DFT results

With r2SCAN meta-GGA, we obtain for Ra2LaIrO6 (space group Fm-3m) an unscreened intraband plasma energy of 1.60 eV, an energy of the lowest-lying plasmon of 0.90 eV, an extent of the optically clear region above the plasmon energy of 1.19 eV, an opaque-surface solar absorptance α_sol of 80 %, a visible light transmission (VLT) through a 10 nm film of 80 % and a mean imaginary part of the interband dielectric function from 800 to 2500 nm of 0.20. Calculations on Ti2Pt2Ag (space group P4/mbm) with r2SCAN meta-GGA yield an unscreened intraband plasma energy of 3.62 eV, a lowest bare plasma energy over all polarisations of 3.41 eV, an energy of the lowest-lying plasmon of 11.65 eV, an opaque-surface solar absorptance α_sol of 45 %, a visible light transmission (VLT) through a 10 nm film of 24 % and a hyperbolic bandwidth of 0.00 eV. Calculations on Ba3Sn11 (space group Immm) with r2SCAN meta-GGA yield an unscreened intraband plasma energy of 3.92 eV, a lowest bare plasma energy over all polarisations of 2.84 eV, an energy of the lowest-lying plasmon of 11.54 eV, a −Re(ε)/Im(ε) at a wavelength of 633 nm of 0.32, an opaque-surface solar absorptance α_sol of 32 % and a visible light transmission (VLT) through a 10 nm film of 17 %. With r2SCAN meta-GGA, we obtain for Sr2Pt3GaGe4 (space group P-4m2) an unscreened intraband plasma energy of 4.94 eV, a lowest bare plasma energy over all polarisations of 3.25 eV, an energy of the lowest-lying plasmon of 13.75 eV, a −Re(ε)/Im(ε) at a wavelength of 633 nm of 0.27, an opaque-surface solar absorptance α_sol of 38 % and a visible light transmission (VLT) through a 10 nm film of 29 %. With r2SCAN meta-GGA, we obtain for CaMg3In4 (space group P4/mmm) an unscreened intraband plasma energy of 6.96 eV, a lowest bare plasma energy over all polarisations of 6.72 eV, an energy of the lowest-lying plasmon of 11.37 eV, a −Re(ε)/Im(ε) at a wavelength of 633 nm of 1.6, an opaque-surface solar absorptance α_sol of 18 % and a visible light transmission (VLT) through a 10 nm film of 26 %. With r2SCAN meta-GGA, we obtain for cubic barium ruthenate an unscreened intraband plasma energy of 4.24 eV, an energy of the lowest-lying plasmon of 1.63 eV, an extent of the optically clear region above the plasmon energy of 0.24 eV, an opaque-surface solar absorptance α_sol of 57 %, a visible light transmission (VLT) through a 10 nm film of 80 % and a mean imaginary part of the interband dielectric function from 800 to 2500 nm of 1.5. Calculations on Cu6InO8Cl (space group Fm-3m) with r2SCAN meta-GGA yield an unscreened intraband plasma energy of 1.38 eV, an opaque-surface solar absorptance α_sol of 72 %, a visible light transmission (VLT) through a 10 nm film of 52 % and a mean imaginary part of the interband dielectric function from 800 to 2500 nm of 6.6. With r2SCAN+rVV10, we obtain for BaPtSb (space group I4_1md) an unscreened intraband plasma energy of 3.11 eV, a lowest bare plasma energy over all polarisations of 2.65 eV, an energy of the lowest-lying plasmon of 11.99 eV, a −Re(ε)/Im(ε) at a wavelength of 633 nm of 0.38, an opaque-surface solar absorptance α_sol of 56 % and a visible light transmission (VLT) through a 10 nm film of 49 %. With r2SCAN meta-GGA, we obtain for Ir4Cu2B3 (space group Amm2) an unscreened intraband plasma energy of 5.24 eV, a lowest bare plasma energy over all polarisations of 3.09 eV, an opaque-surface solar absorptance α_sol of 45 %, a visible light transmission (VLT) through a 10 nm film of 24 %, a hyperbolic bandwidth of 0.00 eV and a mean imaginary part of the interband dielectric function from 800 to 2500 nm of 22. With r2SCAN+rVV10, we obtain for NaAg2Cl4 (space group Imma) an unscreened intraband plasma energy of 1.97 eV, a lowest bare plasma energy over all polarisations of 1.47 eV, an energy of the lowest-lying plasmon of 1.83 eV, an extent of the optically clear region above the plasmon energy of 3.14 eV, an opaque-surface solar absorptance α_sol of 75 % and a visible light transmission (VLT) through a 10 nm film of 90 %. With r2SCAN meta-GGA, we obtain for MoB2 (space group P63/mmc) an unscreened intraband plasma energy of 5.41 eV, a lowest bare plasma energy over all polarisations of 4.84 eV, a −Re(ε)/Im(ε) at a wavelength of 633 nm of 0.24, an opaque-surface solar absorptance α_sol of 43 %, a visible light transmission (VLT) through a 10 nm film of 34 % and a hyperbolic bandwidth of 0.00 eV. Calculations on Sr2RhPdSn4 (space group Amm2) with r2SCAN meta-GGA yield an unscreened intraband plasma energy of 4.50 eV, a lowest bare plasma energy over all polarisations of 3.84 eV, an energy of the lowest-lying plasmon of 12.75 eV, an opaque-surface solar absorptance α_sol of 46 %, a visible light transmission (VLT) through a 10 nm film of 36 % and a hyperbolic bandwidth of 0.00 eV. Calculations on La4Ag3 (space group I4/mmm) with r2SCAN meta-GGA yield an unscreened intraband plasma energy of 3.33 eV, a lowest bare plasma energy over all polarisations of 2.67 eV, an energy of the lowest-lying plasmon of 10.36 eV, a −Re(ε)/Im(ε) at a wavelength of 633 nm of 0.34, an opaque-surface solar absorptance α_sol of 40 % and a visible light transmission (VLT) through a 10 nm film of 28 %. With r2SCAN meta-GGA, we obtain for AuZn6Ga12 (space group R-3) an unscreened intraband plasma energy of 5.28 eV, a lowest bare plasma energy over all polarisations of 5.12 eV, an energy of the lowest-lying plasmon of 13.54 eV, a −Re(ε)/Im(ε) at a wavelength of 633 nm of 0.98, an opaque-surface solar absorptance α_sol of 19 % and a visible light transmission (VLT) through a 10 nm film of 11 %. With r2SCAN meta-GGA, we obtain for VWCr2 (space group Fm-3m) an unscreened intraband plasma energy of 5.82 eV, an energy of the lowest-lying plasmon of 11.02 eV, an opaque-surface solar absorptance α_sol of 41 %, a visible light transmission (VLT) through a 10 nm film of 11 % and a mean imaginary part of the interband dielectric function from 800 to 2500 nm of 22. With r2SCAN+rVV10, we obtain for NbNi2TeSe2 (space group P21/m) an unscreened intraband plasma energy of 1.84 eV, a lowest bare plasma energy over all polarisations of 1.03 eV, an energy of the lowest-lying plasmon of 19.20 eV, an opaque-surface solar absorptance α_sol of 58 %, a visible light transmission (VLT) through a 10 nm film of 29 % and a hyperbolic bandwidth of 0.00 eV.